First-principles data

the reaction HCOOH* → HCOO* + H* on Ru(10-15) precovered with 1.2 dmbd per nm², 1.69 nm² cell, dmbd: 2,3-dimethylbutadiene / RPBE//rev-vdW-DF2 (remark: any barrier to entering the layer is left out) / energy of the activated complex relative to the reactant in the gas phase -0.19 eV
reaction Ir(EtCp)(cod)* → Ir(cyclo[CCH2CH2CHCHCH2CH2CH])(EtCp)* + H* on Ir(211) precovered with 7.7 NH per nm², 1.82 nm² cell, cod: 1,5-cyclooctadiene / RPBE//rev-vdW-DF2 (remark: any barrier to entering the layer is left out) / energy of the activated complex relative to the reactant in the gas phase 2.03 eV
surface reaction Rh(acac)3(ads) → Rh(acac)2(ads) + acac(ads) on Rh(111) at an initial B coverage of 23.5 nm⁻², 1.57 nm² cell, acac: acetylacetonate / optB88-vdW//rev-vdW-DF2 (remark: the same calculation in rev-vdW-DF2 missed its lab check on clean surfaces' barriers; the layer has a lower arrangement that the search missed; the surface itself rearranges; the search may have missed a lower arrangement of the layer; DFT didn't follow the whole path) / energy of the activated complex relative to the reactant in the gas phase -0.93 eV
elementary step Si3H8* → SiH3SiHSiH3* + H* on the Si termination of tetragonal MoSi2(112) at 14.5 nm⁻² F precoverage, surface cell area 1.24 nm² / optB88-vdW//rev-vdW-DF2 (remark: the same calculation in rev-vdW-DF2 missed its lab check on clean surfaces' barriers; the layer has a lower arrangement that the search missed; the surface itself rearranges; counts from the reactant's rearranged layer; may include a further rebuilding of the surface) / energy of the activated complex relative to the reactant in the gas phase 0.51 eV / ΔETS relative to the clean surface (gas-phase reference for both) 0.69 eV
the reaction AlH3(N(CH3)3)* → AlH3* + N(CH3)3* on Al-terminated RuAl(100) precovered with 2.5 Me-amd per nm², 1.61 nm² cell, Me-amd: N,N'-dimethylacetamidinate / r²SCAN+rVV10//rev-vdW-DF2 (remark: the same calculation in rev-vdW-DF2 missed its lab check on clean surfaces' barriers; any barrier to entering the layer is left out; only an estimate, as no saddle converged) / energy of the activated complex relative to the reactant in the gas phase -1.13 eV
SiH3Cl* → SiH3* + Cl* step on PtSi(011) with Si termination, axes b < a < c, and 17.7 Pt per nm² preadsorbed, surface cell area 1.58 nm² / RPBE//rev-vdW-DF2 (remark: the path may rise further; only an estimate, as no saddle converged; further bonds break past the saddle) / energy of the activated complex relative to the reactant in the gas phase 0.27 eV
HCOOH* dissociation into HCO* and OH* on Mo(321) with 1.2 preadsorbed C6H6 per nm², surface cell area 1.67 nm² / optB88-vdW//rev-vdW-DF2 (remark: the same calculation in rev-vdW-DF2 missed its lab check on clean surfaces' barriers; any barrier to entering the layer is left out) / energy of the activated complex relative to the reactant in the gas phase -1.65 eV
RuCl4* dissociation to RuCl3* + Cl* on the Ru/Si termination of CsCl-type RuSi(110), Cl-precovered at 6.2 nm⁻², surface cell area 0.97 nm² / rev-vdW-DF2 (remark: this method missed its lab check on clean surfaces' barriers; the saddle has no imaginary mode on a rigid slab; the surface itself rearranges; the layer rearranges into a higher form than its reference, and a lower one may exist; the search may have missed a lower arrangement of the layer; any barrier to entering the layer is left out) / energy of the activated complex relative to the reactant in the gas phase -2.03 eV
dissociation of adsorbed Si3H8 into adsorbed SiH3SiH2SiH2 and H on the F-covered, Si-terminated NbSi2(10-12) surface (16.3 F nm⁻²), surface cell area 1.53 nm² / rev-vdW-DF2 (remark: this method missed its lab check on clean surfaces' barriers; the layer has a lower arrangement that the search missed; the barrier may be far too high, as the path may not begin at the reactant's lowest pose; the surface itself rearranges; counts from the reactant's rearranged layer; the top may be too high, as its layer is in a higher form than the reactant's; may include a further rebuilding of the surface) / energy of the activated complex relative to the reactant in the gas phase 1.72 eV
reaction SiHCl3* → SiCl3* + H* on Co/Si-terminated CoSi(100) precovered with 1.9 (Cp) per nm², surface cell area 1.56 nm² / optB88-vdW//rev-vdW-DF2 (remark: the same calculation in rev-vdW-DF2 missed its lab check on clean surfaces' barriers; any barrier to entering the layer is left out) / energy of the activated complex relative to the reactant in the gas phase -0.25 eV
the reaction AlH3(N(CH3)3)* → AlH3* + N(CH3)3* on Al-terminated Al3Ta(110) precovered with 7.2 Br per nm², 1.4 nm² cell / RPBE//rev-vdW-DF2 (remark: the layer has a lower arrangement that the search missed; the surface itself rearranges; may include a further rebuilding of the surface; the saddle is mainly another motion than the bond's breaking) / energy of the activated complex relative to the reactant in the gas phase 0.75 eV
decomposition of IrCl(CO)3* to IrCl(CO)2* + CO* on C2H5-covered Al/Ir-terminated IrAl(110) at 3.9 C2H5/nm², surface cell area 1.02 nm² / rev-vdW-DF2 (remark: this method missed its lab check on clean surfaces' barriers; any barrier to entering the layer is left out) / energy of the activated complex relative to the reactant in the gas phase -2.54 eV